DFT results

Compound	Space group	Case	Method	Result
ZrHf2STeSe4	Cm, #8	-	r2SCAN+D3(BJ)	mixing enthalpy with respect to Cm Hf2ZrSSe5 and Cm Hf2ZrSTe5 1.000 meV per atom
Ta2ScYO8	P2, #3	V_{O}× (next to 1 Sc, 1 Ta and 1 Y), 24-atom cell	DFT (LDA)	average outward movement of the atoms coordinating the defect site -0.049 angstrom; largest host-atom relaxation distance 0.339 angstrom